First-principles data

Task: estimate the rev-vdW-DF2 result for HCHO(a) → HCO(a) + H(a) on the Rh(111) surface with a preadsorbed chlorine density of 6.0 atoms/nm² (cell cross-section 1.01 nm^2) (remark: not checked against measurements).
Answer: reaction energy for separately adsorbed reactants and products -0.54 eV

Task: estimate the PBEsol on HSE06 geometries result for the (Ta_{Hf} + Zr_{Hf}) complex in monoclinic HfO₂ (P2₁/c) (charge -1, spin 1, about C1 symmetry, nucleus: Zr with 7 O at 2.06 to 2.29 Å, part of the defect, 3.33 Å from the atom with the most spin) (remark: hardly checked against measurements for such a metal; the isotropic part lacks core polarization).
Answer: b(⁹¹Zr) (axial hf coupling, A∥ = a + 2b) 1.62 MHz

Task: estimate the harmonic transition-state theory on optB88-vdW//rev-vdW-DF2 result for the reaction Ni(CH2CHCH2)(Cp)* → Ni(Cp)* + CH2CHCH2* on Ni/Si-terminated NiSi(010) (axes b < a < c) (remark: the same calculation in rev-vdW-DF2 missed its lab check on barriers).
Answer: log10 of the forward rate coefficient in s⁻¹ at 200 °C 12.4, log10 of the forward rate coefficient in s⁻¹ at 300 °C 12.4, log10 of the forward rate coefficient in s⁻¹ at 400 °C 12.4, 300 °C reverse rate constant per site at unit coverages, log10(k/s⁻¹) 0.3 and log10 of the reactive uptake coefficient per gas-surface collision at T = 300 °C 0.0

Task: estimate the r2SCAN result for a Ga atom (bonded to 5 O; to 6 O without the defect; 2.92 Å from the defect) at interstitial H (charge -1; as a hydroxyl; nearest metals Ga at 2.3 Å, Ga at 2.3 Å, Ga at 2.4 Å, Ga at 2.5 Å and Ga at 2.9 Å) in amorphous Ga₂O₃ (remark: not checked against measurements; a learned potential made the glass; metals trap two of the electrons; includes a lasting rearrangement of the glass; without the cell's charged background, about 0.2 eV higher per unit of positive charge; with the core hole its sign may differ).
Answer: initial-state Ga 1s binding energy relative to the average for gallium in the defect-free film 0.45 eV and initial-state chemical shift of the Ga 1s XPS binding energy from the same atom's defect-free value -0.04 eV

Q: What does r²SCAN ΔSCF give for an O atom (of a hydroxyl; neighbours Zn at 2.01 Å (which has 4 O), Zn at 2.13 Å (4 O), In at 2.28 Å (5 O); H at 1.031 Å; 1.03 Å from the defect) at interstitial H (charge -1; as a hydroxyl; nearest metals Zn at 2.3 Å, In at 2.5 Å, Zn at 2.5 Å, In at 2.7 Å and In at 3.0 Å) in amorphous In-Ga-Zn oxide (In:Ga:Zn = 3:1:1) (remark: a learned potential made the glass; metals trap two of the electrons, and in HSE06 such forms are almost never as stable as charge +1; without the cell's charged background, about 0.2 eV higher per unit of positive charge)?
A: The O 1s core-level binding energy shift relative to the O average in the defect-free film is 0.60 eV.

Task: estimate the HSE06 on r²SCAN geometries result for an O atom (neighbours Ga at 1.82 Å (which has 3 O), In at 2.19 Å (6 O), In at 2.24 Å (6 O), In at 2.56 Å (6 O); 2.87 Å from the defect) at an O vacancy (charge +1; the missing O was bonded to 2 In and 1 Ga; nearest metals Ga at 1.7 Å, In at 2.3 Å, In at 2.4 Å, In at 3.1 Å and Ga at 3.5 Å) in indium gallium oxide (amorphous, 3 In per 1 Ga) (remark: not checked against measurements; a learned potential made the glass; this form is never the stable one in HSE06).
Answer: ¹⁷O a_iso -32.2 MHz, principal ¹⁷O hyperfine coupling constant of smallest magnitude -19.5 MHz, ¹⁷O HFC tensor principal value of intermediate magnitude -19.9 MHz and principal ¹⁷O hyperfine coupling constant of largest magnitude -57.2 MHz

Task: estimate the r²SCAN ΔSCF on r²SCAN+rVV10 geometries result for a surface O atom (bonded to 3 La, and to Si of the adsorbate; 0.5 Å above the adsorbate-free surface's top heavy atom) beside reacted SiHMe3 (split into C3H9Si (on O) and H (on La)) on bare hexagonal La₂O₃(0001) surface (θ = 0.83 nm⁻²) (remark: its lab check passed, but had no case like this; the substrate's O line converged slowly; other products may be lower; a little less sure, as it converged slowly).
Answer: oxygen 1s core-electron binding energy shift (ΔCEBE) from the same level in the substrate 1.96 eV and final-state (screening) contribution to the O 1s binding energy shift from the substrate line 0.82 eV

Q: What does r2SCAN give for the (O_{C} + Hᵢ) complex in 4H-SiC (C site with quasi-cubic stacking, spin magnetic moments of 1 μB in the 0 charge state and 0 μB in the -1 charge state, with the 0 state in a metastable atomic configuration) (remark: one vibration describes it poorly; one charge would lose its carrier to a band; such barriers missed their lab check, and real ones can be far lower)?
A: The classical electron capture barrier at charge 0 from the configuration coordinate diagram is 0.67 eV.

Task: estimate the HSE06 result for S on N's site next to Zn on Al's site in wurtzite AlN (P63mc) (charge +1, spin 1/2, about Cs symmetry, nucleus: N with 4 Al at 1.89 to 1.90 Å, 2.91 Å from the atom with the most spin, mean of 2 alike).
Answer: ¹⁴N HFC principal value Aii (lowest in magnitude) -0.22 MHz, principal component of A(¹⁴N) with the second-largest magnitude -0.26 MHz, ¹⁴N hyperfine A-tensor eigenvalue with the largest absolute value 8.70 MHz and core-polarization contribution to the ¹⁴N isotropic hyperfine coupling constant -2.87 MHz

Task: estimate the HSE06 result for the adjacent Nb_W–C_Se complex in free-standing monolayer 2H-WSe₂ (remark: such sites, shapes and spins missed their lab check).
Answer: d(C–W) to the nearest neighbour at q = -2 2.02 Å and net Bader charge of C in the -2 charge state -1.17 e

Q: What does scalar-relativistic r²SCAN give for an isolated pair of neutral Os and Tl atoms (lowest electronic state found, spin-unrestricted)?
A: The net number of unpaired electrons at 1.1 Å is 1, the net number of unpaired electrons at 1.2 Å is 1, the net number of unpaired electrons at 1.3 Å is 1, the net number of unpaired electrons at 1.4 Å is 1, the net number of unpaired electrons at 1.5 Å is 1 and the net number of unpaired electrons at 1.6 Å is 1.

Q: What does HSE06 on r²SCAN geometries give for an O atom (bonded to 2 In and 2 Zn; 2.83 Å from the defect) at interstitial H (charge +1; as a hydroxyl; nearest metals In at 2.6 Å, In at 2.7 Å, In at 2.8 Å, Zn at 3.0 Å and In at 3.1 Å) in amorphous In-Zn oxide (In:Zn = 1:1) (remark: such values missed their lab check; a learned potential made the glass)?
A: The ¹⁷O NMR quadrupolar coupling parameter C_Q is -2.21 MHz.

Q: What does r2SCAN give for an In atom (bonded to 6 O; 3.02 Å from the defect) at an O vacancy holding two H (charge +2; as one H on metal and a hydroxyl; the missing O was bonded to 3 In and 1 Ga; nearest metals Ga at 1.8 Å, In at 2.2 Å, In at 2.5 Å, In at 2.8 Å and In at 3.6 Å) in amorphous In-Ga-Zn oxide (In:Ga:Zn = 10:1:1) (remark: such values missed their lab check, which had only other elements; a learned potential made the glass; includes a lasting rearrangement of the glass)?
A: The ¹¹⁵In quadrupole coupling C_Q (eQV_zz/h) is -162 MHz and the EFG tensor asymmetry is 0.47.

Task: estimate the optB88-vdW//rev-vdW-DF2 result for the surface step chd* → cyclo[CH₂CHCHCHCHCH]* + H* on the Mo(110) surface carrying 10.7 preadsorbed O per nm² (1.12 nm² cell, chd: 1,3-cyclohexadiene) (remark: the same calculation in rev-vdW-DF2 missed its lab check on clean surfaces' barriers; the layer has a lower arrangement that the search missed; the layer rearranges into a higher form than its reference, and a lower one may exist; any barrier to entering the layer is left out).
Answer: energy of the activated complex relative to the reactant in the gas phase -1.56 eV

Q: What does optB88-vdW//rev-vdW-DF2 give for CH₂CHCH adsorbed on the Si-terminated NiSi₂(111) surface pre-covered by 7.8 O nm⁻² (cell cross-section 1.15 nm^2) (remark: the same calculation in rev-vdW-DF2 missed its lab check on clean surfaces; the surface itself rearranges; the layer rearranges into a lower form than its reference; the layer has a lower arrangement that the search missed; the search may have missed a lower arrangement of the layer; may include a further rebuilding of the surface)?
A: The E_f (vs. CH₄(g), H₂(g)) is 3.63 eV and the coverage-induced change in adsorption energy from the clean surface (positive if weaker) is 0.99 eV.

Task: estimate the HISS result for V_O with added S near the a-La₂O₃/a-SiO₂ interface (within non-crystalline La₂O₃, 1.8 Å from interface no. 1) (remark: one site in one model; the passivant doesn't stay bonded at the defect; the defect moves or rebonds away from this site; includes a wider rearrangement of the stack; an unsure charge correction; its depth differs with its charge; the same calculation in HSE06 missed its lab check).
Answer: Et − Ev (+6/+2), a-La₂O₃ 2.80 eV

Task: estimate the r2SCAN result for one excess Ta atom in hydrogenated a-SiN at 20 at.% H (q = 0, mean over supercells) (remark: the glass is a bond-switching model; the guest binds to a flaw of the glass in some cells).
Answer: atoms-in-molecules charge of Ta in the pre-migration state 2.09 e, total magnetisation at the starting point of the migration path 1 μ_B, NN distance of Ta (initial state, IS, of the migration path) 1.80 Å and elastic strain energy of the glass network at the start of migration 9.43 eV

Q: What does LDA give for tetragonal (P42/nmc) Hf0.5Zr0.5O2 with Mg on 6.25% of the cation sites and compensating vacancies on 3.12% of the O sites (clamped to the polar phase's (111) plane at -2% biaxial strain, in its own lowest orientation, one quasi-random Hf15Zr15Mg2O62 cell) (remark: not checked against measurements; the tetragonal cell is distorted, and is tetragonal only on average)?
A: The mean optical dielectric constant is 5.18.

Q: What does HISS give for hydrogen interstitial close to the amorphous HfO₂/amorphous Al₂O₃ interface (1.0 Å into a-Al₂O₃ from interface 1, q = +1: 1 O neighbors, q = -1: 1 Al + 1 Hf neighbors, EF = E_VBM(a-HfO₂), H₂ molecule reference) (remark: one site in one model; not checked against measurements)?
A: The formation energy for a defect charge of +1 is -3.65 eV and the formation energy for a defect charge of -1 is 5.01 eV.

Task: estimate the CCSD(T)//ωB97X-D3(BJ) result for the gas-phase dissociative ionization e⁻ + La(OH)(OEt)2 → La(OEt)2⁺ + OH + 2 e⁻ (remark: not checked against measurements).
Answer: Eth (thermochemical, 0 K) 9.88 eV

Q: What does LAK on r²SCAN geometries give for heavily Te-doped GaAlAs₂ (P-4m2) with 1.56% substitution on the As sublattice (3.4×10²⁰ cm⁻³) (ordered alloy supercell, periodic charge-neutral doping, pristine r2SCAN lattice constants, SOC not included) (remark: the same calculation in HSE06 missed its lab check; the sampled k-points may miss some valleys)?
A: The Fermi energy EF above the valence-band maximum (VBM) is 2.115 eV, the doping-induced increase in optical bandgap is 0.173 eV, the electron conductivity effective mass is 0.311 m0 and the Drude plasma frequency is 1.23 eV.

Task: estimate the PBEsol on rescaled r²SCAN geometries (VASP) result for oxygen on an arsenic site at a coherent twin boundary (CTB) on (111) in As1 Ga1 (F-43m) (rotation-type twin, net charge +1, vs. the equivalent bulk site on whichever side of the polar fault is lower in energy) (remark: not checked against measurements; uncertain by about 0.005 eV from the potential step across the fault).
Answer: site energy ΔE in a hexagonal (h) stacking environment, 1.2 Å from the centre of the planar defect towards the cation-terminated face -0.057 eV and segregation energy E_seg (negative if favorable) in locally cubic stacking, 2.1 Å from the fault center on the anion-face side 0.008 eV

Q: What does r2SCAN give for a v_{Te} center in zinc-blende CdTe (F-43m) (most favourable atomic arrangement for each defect charge) (remark: not checked against measurements)?
A: The (2+/0) charge transition level above the VBM is 0.78 eV, the pressure dependence of the (+2/0) level above EV, d(ET − EV)/dP is -194 meV/GPa and the d(EC − ET)/dp, +2/0 level is 274 meV/GPa.

Task: estimate the r²SCAN on PBEsol geometries result for amorphous Ru36W24N40 (melt-quenched) (remark: a learned potential made the glass).
Answer: DOS at EF 0.49 states/(eV atom)

Q: What does r2SCAN give for an O atom (bonded to 4 In; 3.53 Å from the defect) at an O vacancy (charge +2; the missing O was bonded to 3 In; nearest metals In at 2.0 Å, In at 2.0 Å, In at 2.2 Å, In at 3.4 Å and In at 3.4 Å) in amorphous In-Zn oxide (In:Zn = 2:1) (remark: not checked against measurements; a learned potential made the glass; without the cell's charged background, about 0.2 eV higher per unit of positive charge; with the core hole its sign may differ)?
A: The initial-state O 1s binding energy relative to the average for oxygen in the defect-free film is 0.16 eV and the initial-state chemical shift of the O 1s XPS binding energy from the same atom's defect-free value is -0.18 eV.

Q: What does DD-r²SCAN give for Be on In's site next to P on In's site in zinc-blende InP (F-43m) (in its lowest form at each charge)?
A: The lowest eigenvalue of the elastic dipole tensor in charge state 0 (positive for lattice expansion) is -19.1 eV, the second-largest principal component of the elastic dipole tensor for charge state 0 (positive if the defect expands the lattice) is -18.5 eV and the largest eigenvalue of the defect force-dipole tensor at charge 0 (positive when the defect expands the lattice) is -9.4 eV.

Q: What does r2SCAN give for an In atom (bonded to 6 O; 2.80 Å from the defect) at interstitial H (charge -1; as a hydroxyl; nearest metals Ga at 2.4 Å, In at 2.7 Å, In at 2.8 Å, Ga at 2.8 Å and In at 3.0 Å) in amorphous In-Ga oxide (In:Ga = 2:1) (remark: such values missed their lab check, which had only other elements; a learned potential made the glass; it may ionize in a larger cell; metals trap two of the electrons, and in HSE06 such forms are almost never as stable as charge +1)?
A: The ¹¹⁵In quadrupole coupling C_Q (eQV_zz/h) is 69 MHz and the EFG tensor asymmetry is 0.49.

Task: estimate the PW6B95-D3(BJ)//ωB97X-D3(BJ) result for the gas-phase reaction Rh(CH₂CHCH₂)(CO)₂ + CH₃CH₂OH → Rh(CH₃CH₂O)(CO)₂ + CH₃CHCH₂ (remark: the same calculation in ωB97M-V missed its lab check on transition metals' reaction enthalpies).
Answer: reaction enthalpy ΔHr (298 K) 78.0 kJ/mol

Q: What does transition-state theory with Eckart tunneling on PBE0-D3(BJ)//ωB97X-D3(BJ) give for the gas-phase insertion SiCl(CH3)3 + GeH2 → CH3GeH2SiCl(CH3)CH3 (remark: the same calculation in ωB97M-V missed its lab check on rates; may be far slower at low pressure)?
A: The decadic logarithm of the reaction rate constant in cm³ per molecule per second at 100 °C in the high-pressure limit is -22.9, the decadic logarithm of the reaction rate constant in cm³ per molecule per second at 200 °C in the high-pressure limit is -21.1, the decadic logarithm of the reaction rate constant in cm³ per molecule per second at 300 °C in the high-pressure limit is -19.8 and the decadic logarithm of the reaction rate constant in cm³ per molecule per second at 400 °C in the high-pressure limit is -19.0.

Task: estimate the HSE06-D3(BJ)//r²SCAN+rVV10 result for the reaction SiH2I2(g) → SiH2I* + I* (dissociative adsorption) at neighbouring atoms of two dimers in one row (bare Si and bare Si) on H/Si(001)-(2×1), H-covered everywhere but the reaction site (periodic surface cell, 2.36 nm²) (remark: not checked against measurements).
Answer: reactant adsorption energy (negative if bound) -0.83 eV and product energy referenced to the separated reactants -3.20 eV

Task: estimate the r²SCAN+rVV10 result for the reaction Ba* + 2 F* + 2 HNMe2(g) → Ba vacancy + Ba(NMe2)2(g) + 2 HF(g) at a top Ba atom (originally bonded to 7 F) on BaF₂ (111) surface (1.48 nm^2 surface supercell) (remark: this method missed its lab check on which materials etch).
Answer: energy change of the overall reaction per etched atom 9.40 eV

Task: estimate the r²SCAN with a full core hole result for an O atom (neighbours Ga at 1.85 Å (which has 5 O), Zn at 1.93 Å (4 O), Ga at 1.96 Å (5 O)) in amorphous mixed oxide of indium, gallium and zinc in the atomic proportions 1:3:6 (melt-quench model no. 5, without defects, 1 eV smearing, energy calibration from the experimental ZnO peak position) (remark: not checked against measurements; a learned potential made the glass).
Answer: O K-edge XANES peak height (absolute cross section, peak 1 of 4) 0.83 Mb, maximum cross-section σ_max of O K-edge absorption peak 2 of 4 0.85 Mb, O K-edge XANES peak cross-section (peak 3 of 4) 0.85 Mb and σ_abs at the 4th of 4 O K-edge maxima 0.37 Mb